Simulation summary

## Mg4Zn4S5Se3 (P3m1)
PET-MAD-S 1.6 (machine-learned potential) results
lowest q = 0 optical phonon frequency ν_opt (minus sign if imaginary): 25.83 cm^-1
direction-averaged lattice contribution to the thermal conductivity at 300 K: 10.06 W/m·K
κ_lat ⊥ c at 300 K: 11.90 W/m·K
phonon thermal conductivity along the c-axis at 300 K: 6.381 W/m·K
directionally averaged lattice thermal conductivity at 300 K without isotope scattering: 10.54 W/m·K

## trigonal WZnF6 (P312)
r2SCAN meta-GGA results
remark: doubtful: a missing or small moment may come from starting with too little spin, or none
lowest q = 0 optical phonon frequency ν_opt (minus sign if imaginary): 97.17 cm^-1

## cubic Sc3MgN (Pm-3m)
PET-OMat-S (machine-learned potential) results
lowest q = 0 optical phonon frequency ν_opt (minus sign if imaginary): 189.5 cm^-1

## rhombohedral ordered Mg0.25Zn0.75O (R-3m)
DFT (PBEsol) results
lowest q = 0 optical phonon frequency ν_opt (minus sign if imaginary): 97.47 cm^-1
direction-averaged lattice contribution to the thermal conductivity at 300 K: 6.269 W/m·K
κ_lat ⊥ c at 300 K: 6.873 W/m·K
phonon thermal conductivity along the c-axis at 300 K: 5.063 W/m·K
directionally averaged lattice thermal conductivity at 300 K without isotope scattering: 6.360 W/m·K

## delafossite copper gallium oxide, +1% biaxial strain in the (10-10) plane
HSE06 hybrid DFT results
lowest q = 0 optical phonon frequency ν_opt (minus sign if imaginary): 128.9 cm^-1

## cubic perovskite SrFeO3 (Pm-3m), -3% biaxial strain in the (110) plane
r2SCAN meta-GGA results
lowest q = 0 optical phonon frequency ν_opt (minus sign if imaginary): 164.1 cm^-1

## trigonal PbGe4C (P3m1), on the lattice of SnGe4C
DFT (PBEsol) results
lowest q = 0 optical phonon frequency ν_opt (minus sign if imaginary): 25.71 cm^-1

## trigonal NiRbPF6 (P3)
DFT (PBEsol) results
lowest q = 0 optical phonon frequency ν_opt (minus sign if imaginary): 42.37 cm^-1

## Al2InP3 (P6322), -2.4% biaxial strain in the (10-10) plane
GFN1-xTB (tight binding) results
lowest q = 0 optical phonon frequency ν_opt (minus sign if imaginary): 69.03 cm^-1

## tetragonal InZn2Hf3 (P4/mmm), +1% uniaxial strain along [001], other dimensions held
HSE06 hybrid DFT results
lowest q = 0 optical phonon frequency ν_opt (minus sign if imaginary): 60.29 cm^-1

## tetragonal Lu8Si5C (I-4)
PET-OMat-S (machine-learned potential) results
lowest q = 0 optical phonon frequency ν_opt (minus sign if imaginary): -28.94 cm^-1

## trigonal TiLiRbF6 (P312)
DFT (PBEsol) results
lowest q = 0 optical phonon frequency ν_opt (minus sign if imaginary): 62.68 cm^-1
mean high-frequency relative permittivity: 2.130
long-wavelength index of refraction (isotropic average): 1.460
n_e − n_o: -0.020

## MgVO3 (Cmcm), +0.8% biaxial strain in the (100) plane
HSE06 hybrid DFT results
lowest q = 0 optical phonon frequency ν_opt (minus sign if imaginary): 106.7 cm^-1

## TaWPd2 (P4mm)
HSE06 hybrid DFT results
lowest q = 0 optical phonon frequency ν_opt (minus sign if imaginary): -29.88 cm^-1

## trigonal ordered Ga0.25Al0.75N (P3m1), at 5 GPa
DFT (PBEsol) results
lowest q = 0 optical phonon frequency ν_opt (minus sign if imaginary): 129.0 cm^-1
direction-averaged lattice contribution to the thermal conductivity at 300 K: 162.3 W/m·K
κ_lat ⊥ c at 300 K: 199.9 W/m·K
phonon thermal conductivity along the c-axis at 300 K: 87.07 W/m·K
directionally averaged lattice thermal conductivity at 300 K without isotope scattering: 169.1 W/m·K

## tetragonal Ru2CaBGe2 (P4/mmm)
PET-OMAD-S (machine-learned potential) results
lowest q = 0 optical phonon frequency ν_opt (minus sign if imaginary): 113.2 cm^-1

## rhombohedral CaSb2HfO6 (R3), on the lattice of CaSb2TiO6
r2SCAN meta-GGA results
lowest q = 0 optical phonon frequency ν_opt (minus sign if imaginary): 76.63 cm^-1
mean high-frequency relative permittivity: 4.179
long-wavelength index of refraction (isotropic average): 2.044
n_e − n_o: -0.073

## rhombohedral B5P3NSb (R3m)
PET-OMat-S (machine-learned potential) results
lowest q = 0 optical phonon frequency ν_opt (minus sign if imaginary): 92.00 cm^-1

## tetragonal Cu3CrAs2 (P-4m2)
PET-OMat-S (machine-learned potential) results
lowest q = 0 optical phonon frequency ν_opt (minus sign if imaginary): 76.89 cm^-1

## orthorhombic TaAgSe3 (Cmcm)
DFT (PBEsol) results
lowest q = 0 optical phonon frequency ν_opt (minus sign if imaginary): 24.14 cm^-1

## InAl4PAs4 (R3m)
PET-OMat-S+D3(BJ) (machine-learned potential) results
lowest q = 0 optical phonon frequency ν_opt (minus sign if imaginary): 36.84 cm^-1
direction-averaged lattice contribution to the thermal conductivity at 300 K: 16.27 W/m·K
κ_lat ⊥ c at 300 K: 20.84 W/m·K
directionally averaged lattice thermal conductivity at 300 K without isotope scattering: 16.28 W/m·K

## TiAgAl (Immm)
DFT (PBEsol) results
lowest q = 0 optical phonon frequency ν_opt (minus sign if imaginary): 80.13 cm^-1
electron-phonon coupling parameter: 0.547
average distance an electron travels between collisions at 300 K: 2.795 nm

## orthorhombic PbGe3Si (Imm2), on the lattice of SnGe3Si
r2SCAN meta-GGA results
lowest q = 0 optical phonon frequency ν_opt (minus sign if imaginary): 31.25 cm^-1

## tetragonal Zr3Pb4O10 (I4/mmm), on the lattice of Ba4Zr3O10
r2SCAN meta-GGA results
lowest q = 0 optical phonon frequency ν_opt (minus sign if imaginary): -132.2 cm^-1